[dielectric-dependent range-separated hybrid r2SCAN] Ca substituting for Mo in free-standing monolayer 2H-MoS2 (remark: such values missed their lab check): (+/0) thermodynamic transition level above the valence band edge = 0.34 eV, (+/0) thermodynamic transition level below the conduction band edge = 2.42 eV, vacuum-aligned ε(+1/0) = -6.32 eV, (0/-) thermodynamic transition level above the valence band edge = 1.34 eV, (0/-) thermodynamic transition level below the conduction band edge = 1.41 eV, vacuum-aligned ε(0/-1) = -5.32 eV
[transition-state theory on r2SCAN+rVV10] β-Si3N4(10-10) with 4.5 NH2 and 4.5 NH per nm², etch step (*N)2SiF2 + HCl(g) → (*N)SiClF2 + *NH (HCl breaking the Si-N back bond; once the site has reacted with 1 HF), 1.32 nm² cell (remark: this method missed its lab check on barriers; a higher saddle may lie on the way; a proton is already shared or passed in the adsorbed state; the saddle covers only a later part of the step): log10 of the forward rate constant (s⁻¹) at 25 °C, starting from the adsorbed reactant = -27.5, log10 of the forward rate constant (s⁻¹) at 250 °C, starting from the adsorbed reactant = -10.4, log10 of the forward rate constant (s⁻¹) at 600 °C, starting from the adsorbed reactant = -1.3
[DD-PBE0 + transition-state theory with r2SCAN prefactors] interstitial H in amorphous In-Sn-Zn oxide (In:Sn:Zn = 3:1:2), mean over sites (remark: a learned potential made the glass; not checked against measurements; only 5 of 18 sites gave a value; in r2SCAN it would probably ionise first at some sites; a larger cell would probably lower r2SCAN's barrier at most sites): log10 of the hop rate (s⁻¹) for the lowest-barrier jump of metal-bound H to form a hydroxyl, charge state -1, 100 °C = 4.3, log10 of the hop rate (s⁻¹) for the lowest-barrier jump of metal-bound H to form a hydroxyl, charge state -1, 250 °C = 6.8, log10 of the hop rate (s⁻¹) for the lowest-barrier jump of metal-bound H to form a hydroxyl, charge state -1, 400 °C = 8.2
[RPBE//r2SCAN+rVV10] clean Cu(100) surface after uptake of 15.8 F atoms/nm², removal of one surface atom as CuF2(g), 1.01 nm² cell (remark: not checked against measurements; a rebuilt layer, which a real surface needn't reach; an upper bound): E_removal (easiest site found, any ligands from the surface) = 1.45 eV
[r2SCAN+rVV10] Si0.5Ge0.5(100)(2×1)-H with all dimer atoms singly H-terminated, reaction Si-H* + SiCl4 → Si-SiCl3* + HCl (ligand exchange on a hydrogen-ended surface), 1.22 nm² cell (remark: one random arrangement of the alloy): r(Si-Si), bond formed, in the product geometry = 2.32 Å
[transition-state theory on r2SCAN+rVV10] amorphous SiOCN with 11% H (modelled as Si40O40N18C10H14), reaction Si-N + HBr → Si-Br + H-N of one molecule with one Si-N bond, at one 1.78 Å bond picked as typical, with the attacked Si bonded to 1 O, 2 N and 1 C, and the leaving N to 3 Si at angles of 109° and 126° to the bond (remark: not checked against measurements; the glass is a bond-switching model; the attacked bond doesn't fully break; no tunnelling or back reaction): pre-exponential factor including the ZPE term at 900 °C (log10 of the value in s⁻¹) = 12.7
[DFT-HSE06] N-for-C substitution in the near-interface region of SiO2 on polar-oriented 4H-SiC, 3.9 Å into the 4H-SiC from interface 1, the Si face, (0001), of 4H-SiC against SiO2 (remark: one site in one model; shallow levels aren't counted): q (stable for all E_F in the 4H-SiC gap) = 1 e
[r2SCAN+rVV10 on rescaled PBEsol geometries] Ni(465) surface (Fm-3m, no. 225), unreconstructed, vicinal to (111) (remark: not checked against measurements): work function = 4.74 eV; vs observed: Ni (Fm-3m): work function = 5.04 eV
[DFT-r2SCAN] zinc-blende ZnS, H_i–Cl_S complex, charge 0, C2v symmetry, local vibrational mode: the 4th highest of 4, in a phonon gap (remark: its lab check passed, but had no case like this): harmonic vibrational wavenumber = 244 cm-1, harmonic vibrational wavenumber of the ³⁷Cl-labelled defect (³⁷Cl for ³⁵Cl on the defect's own Cl) = 240 cm-1
[r2SCAN with HSE06 band edges] HfSiO4 (I41/amd), interstitial Au (remark: a lower state may be missing; spin-orbit coupling matters here, and is left out; less sure for a partly filled d or f shell; the carriers may be the host's own; the host's gap may be too narrow): (2+/+) thermodynamic transition level above the valence band edge = 1.69 eV, (2+/+) thermodynamic transition level below the conduction band edge = 5.56 eV, (+/-) thermodynamic transition level above the valence band edge = 4.36 eV, (+/-) thermodynamic transition level below the conduction band edge = 2.89 eV
[DD-PBE0 on HSE06 geometries] MgO (Fm-3m, no. 225), V_O–Ti_Mg complex, charge +1, spin 1/2, about C2v symmetry, nucleus: Ti with 5 O at 2.01 to 2.13 Å, part of the defect and with the most spin: Voronoi spin population of the atom = 0.928 electrons
[PBE0-D3(BJ)//ωB97X-D3(BJ)] the gas-phase protolysis RhCl3 + (CH3)3CNH2 → Rh((CH3)3CNH)Cl2 + HCl (remark: the same calculation in ωB97M-V missed its lab check on activation energies; a ground state's spin is unsure): enthalpy barrier at 298 K with respect to the free reactants on the triplet potential energy surface = -20.7 kJ mol⁻¹
[DFT-HSE06] monoclinic ZrO2 (P21/c, no. 14), Si_Zr–Si_Zr complex, charge +1, spin 1/2, about C1 symmetry, nucleus: Zr with 7 O at 2.04 to 2.37 Å, 2.16 Å from the atom with the most spin (remark: the isotropic part lacks core polarization): axial hyperfine parameter b of ⁹¹Zr (defined by A∥ = a + 2b) = -0.40 MHz
[r2SCAN+rVV10//rev-vdW-DF2] the reaction Si2Cl6* → 2 SiCl3* on Si-terminated tetragonal MoSi2(112) precovered with 4.8 I per nm², 1.24 nm² cell (remark: the same calculation in rev-vdW-DF2 missed its lab check on clean surfaces' barriers; the barrier may be too high, as the path starts above the reactants' lowest state; the surface itself rearranges; the layer rearranges into a higher form than its reference, and a lower one may exist): transition-state energy relative to the adsorbed reactant = 2.89 eV, transition-state energy referenced to the vapor-phase reactant = 2.46 eV
[r2SCAN+rVV10] system of one Cl atom and an unsupported 1H-WS2 monolayer with one vacant S site in its upper face (remark: r2SCAN+rVV10 missed the one such barrier measured; bonds of the sheet break open; the atom probably desorbs more easily than it passes): ΔE‡ for passage from above, landing-site reference = 7.91 eV, barrier for passage through the layer for an atom arriving from below, measured from where it lands = 5.93 eV
[PBEsol on HSE06 geometries] wurtzite AlN, Sb_N defect, charge +1, spin 1/2, about C3v symmetry, nucleus: Al with 4 N at 1.87 to 2.12 Å, 1 Sb at 2.55 Å and 3 Al at 2.61 Å, 2.55 Å from the atom with the most spin: ²⁷Al nuclear quadrupole coupling constant (NQCC) = 12.3 MHz, Voronoi spin population of the atom = 0.080 electrons
[DFT-r2SCAN] bulk InSb (F-43m) in which 6.25% of the antimony sites are occupied by bismuth (impurity density 9.0×10²⁰ cm⁻³), periodic array of neutral dopants, at the undoped r2SCAN+rVV10 lattice, no spin-orbit coupling (remark: not checked against measurements): impurity scattering potential for electrons (rms matrix element times cell volume) at q = 0.96 Å⁻¹ and 0.72 eV from the conduction band edge = 28 eV Å³
[r2SCAN+rVV10] O3 on fluorinated α-Al2O3(0001) (5.1 terminal and 5.1 bridging F per nm²), coverage 0.73 per nm², intact: net Bader charge of the adsorbate = -0.03 e, vacuum level shift ΔE_vac due to adsorption = -0.68 eV
[LAK on r2SCAN geometries] amorphous In-Zn-O with In:Zn = 5:1, O atom (bonded to 1 In and 3 Zn; 2.89 Å from the defect) at an O vacancy holding two H (charge +2; as one H on metal and a hydroxyl; the missing O was bonded to 2 In and 1 Zn; nearest metals Zn at 1.8 Å, In at 2.2 Å, In at 2.5 Å, In at 3.4 Å and In at 3.4 Å) (remark: such values missed their lab check; a learned potential made the glass; the sign means little, as η is near 1): ¹⁷O C_Q = -2.36 MHz
[PBE0-D3(BJ)/SMD//B3LYP-D4 with no outer waters] the aqueous equilibrium [Mn(H2O)6]³⁺ + C2O4²⁻ ⇌ [Mn(C2O4)(H2O)4]⁺ + 2 H2O, ligand, in any protonation state: oxalate (remark: the same calculation in ωB97M-V/SMD missed its lab check; the method's mean absolute error on like measurements is 10.0 log units): lg K for complex formation at 25 °C = 33.4
[RPBE] interphase-boundary diffusion of Zn along coincidence-matched Ru(0001)/Ti-terminated TiN(111), matched at 16:13 surface cells, rotated by 13.9°, TiN strained by 0.3% and 0.3% (remark: the same calculation in r2SCAN missed its lab check; an idealized interface): total activation energy for diffusion along [2-1-10] = 3.35 eV, total activation energy for diffusion along [01-10] = 3.35 eV, activation energy difference relative to bulk diffusion, along the easiest direction = -1.06 eV, activation energy in the easiest direction minus the bulk value, plus the segregation energy = -1.56 eV
[optB88-vdW on rev-vdW-DF2 geometries] bare (110)-oriented tantalum surface, ordered monolayer of the amine C6H7N (R-NH2 → RNH2*, R = phenyl), 3.72 molecules per nm², 2 per cell (remark: not checked against measurements; noisy by about 0.05 eV): bare-surface work function Φ_0 = 5.00 eV
[DFT-HSE06] H interstitial in amorphous In-Hf-O (In:Hf = 5:1), 155-atom sample no. 3 (remark: a learned potential made the glass; the activation energy is too high, to judge by measurements on In-Ga-Zn oxides): percolation threshold energy for long-range hopping above the most stable site, charge state +1 = 1.26 eV
[DFT-PBEsol] monoclinic HfO2(001) after amination, bearing bridging NH2 at 3.8 nm⁻² and bridging OH at 3.8 nm⁻², band of the scissor of NH2 bonded to two Hf (one mode per cell) at the reacting site before the step N-H* + SiMe3(NMe2) → N-SiMe3* + HNMe2, 1.1 nm² cell (remark: such values missed their lab check in r2SCAN+rVV10): ω_harm = 1485 cm-1
[r2SCAN-D4/SMD//B3LYP-D4 with 12 explicit outer waters] the aqueous equilibrium [Ba(C6H4O2)(H2O)6] + H2O ⇌ [Ba(C6H4O2)(OH)(H2O)6]⁻ + H⁺, ligand, in any protonation state: catecholate (remark: the same calculation in ωB97M-V/SMD missed its lab check; the method's mean absolute error on like measurements is 2.6 log units): dissociation constant (pKa, 25 °C) = 10.8
[ωB97X-D3(BJ)] gas-phase ligand exchange MoH2(EtCp)2 + Al(CH3)3 → MoH(EtCp)2(CH3) + AlH(CH3)2: length of the newly formed Mo–C bond in the first product = 2.23 Å, BO_Mayer(Mo–C) of the new bond in product 1 = 0.97, partial atomic charge (Hirshfeld) on Mo in product 1 = 0.41 e, interatomic distance R(Al-H) of the newly created bond in the second product = 1.59 Å, BO_Mayer(Al–H) of the new bond in product 2 = 0.94, net charge on Al in the second product from Hirshfeld population analysis = 0.55 e
[DFT-r2SCAN] Mo3Al (Pm-3n), He trapped at a vacancy of Al (remark: not checked against measurements): log10 of the vacancy concentration per host atom required to trap 50% of the He at 100 °C = -37.0, log10 of the vacancy concentration per host atom required to trap 50% of the He at 400 °C = -20.6, log10 of the vacancy concentration per host atom required to trap 50% of the He at 800 °C = -13.0
[LAK on r2SCAN geometries] amorphous mixed oxide of indium, gallium and zinc in the atomic proportions 2:1:2, O atom (bonded to 4 In at 2.19 to 2.41 Å), defect-free, quenched sample 5 (remark: such values missed their lab check; a learned potential made the glass): ¹⁷O C_Q = -2.44 MHz
[DFT-HSE06] beta-Ga2O3 (C2/m), Fe on Ga's site next to Li on Ga's site, charge 0, spin 5/2, on the Ga site with 4 O at a mean 1.84 Å and the Ga site with 6 O at a mean 2.00 Å, about C1 symmetry, nucleus: O with 1 Fe at 1.73 Å, 1 Ga at 1.87 Å and 1 Li at 1.96 Å, 1.73 Å from the atom with the most spin: spin-up minus spin-down p occupation in the atom's PAW sphere = 0.096 electrons
[binary-encounter-Bethe (BEB) theory on Hartree-Fock orbitals with an ωB97M-V threshold] gaseous Ru(CO)3(tBu-dad), name: tricarbonyl(1,4-di-tert-butyl-1,4-diazabutadiene)ruthenium (remark: not checked against measurements): total electron-impact ionization cross section Q_ion(8 eV) = 0.633 Å², total electron-impact ionization cross section Q_ion(10 eV) = 1.31 Å², total electron-impact ionization cross section Q_ion(12 eV) = 2.28 Å², total electron-impact ionization cross section Q_ion(15 eV) = 4.87 Å²
[PBEsol ΔSCF on r2SCAN geometries] zinc-blende InP, Sn_In–O_P complex, charge 0, atom: In with 1 O at 2.17 Å and 3 P at 2.55 to 2.59 Å, 2.2 Å from the defect (remark: such values missed their lab check, which had only other elements; one k-point can split like atoms by about 0.3 eV): binding-energy shift of the In 3d photoemission peak from its position in the defect-free material = 0.14 eV
[ωB97X-D3(BJ)] gas-phase conversion of GaH(CH3)2 to GaH2(CH3) via protonolysis by H2 with release of CH4: length of the newly formed Ga–H bond in the first product = 1.57 Å, BO_Mayer(Ga–H) of the new bond in product 1 = 0.95, partial atomic charge (Hirshfeld) on Ga in product 1 = 0.43 e, interatomic distance R(H-C) of the newly created bond in the second product = 1.10 Å, BO_Mayer(H–C) of the new bond in product 2 = 1.00